Simulation summary

Task: estimate the r2SCAN+rVV10 result for Pb3ZrTi2O9 (lead zirconium titanium oxide) (Pmm2).
Answer: E_f -2.6 eV/atom

Task: estimate the DFT (PBE) result for Sr2HfSnO6 (strontium hafnium tin oxide) (P4/mmm) (remark: doubtful: it includes the strain energy of another functional's geometry).
Answer: E_f -2.7 eV/atom

Task: estimate the SCAN result for zinc silicon nitride (R3m) (remark: doubtful: it includes the strain energy of another functional's geometry).
Answer: E_f -0.6 eV/atom

Q: What does DFT (PBE) give for In4Au3P7 (indium gold phosphide) (R3m)?
A: The E_f is 0.0 eV/atom.

Task: estimate the DFT (PBE) result for CsV2P2 (cesium vanadium phosphide) (I4/mmm) (remark: doubtful: it includes the strain energy of another functional's geometry).
Answer: E_f -0.5 eV/atom

Task: estimate the DFT-LDA result for HfO2 (Pca21) (remark: doubtful: it includes the strain energy of another functional's geometry).
Answer: E_f -4.0 eV/atom
Measurements on HfO2 (phase not stated) find a formation enthalpy of -271.5 kcal/mol, or -3.924 eV/atom (298 K).

Task: estimate the r2SCAN meta-GGA result for MgGa2P2 (magnesium gallium phosphide) (R-3m) (remark: doubtful: it includes the strain energy of another functional's geometry).
Answer: E_f -0.5 eV/atom

Q: What does PET-MAD-S 1.6 (machine-learned potential) give for AlBNSb (R3m)?
A: The E_f is 0.1 eV/atom.